At the DFT-r2SCAN level, a periodically ordered alloy containing 1 Zn_W per 16 W lattice sites in W (Im3̄m) (neutral W₁₅Zn supercell, space group Pm-3m, uniaxial tension along [100], transverse stresses relaxed) shows an interatomic distance for the most elongated W–W neighbor pair under 12.5% tensile strain of 3.611 Å, an interatomic distance for the most elongated W–W neighbor pair under 15% tensile strain of 3.681 Å, an interatomic distance for the most elongated W–W neighbor pair under 16.2% tensile strain of 3.713 Å and an interatomic distance for the most elongated W–W neighbor pair under 17.5% tensile strain of 3.725 Å.